Calculated properties

formula & symmetry & theory & shear modulus [GPa] & Young's modulus E [GPa] \\
\hline
RbCr3O8 & C2/m & r²SCAN+rVV10 & 23 & 57 \\
BaAu$_{2}$As$_{4}$ & Fddd, #70 & r²SCAN+rVV10 & 14 & 37 \\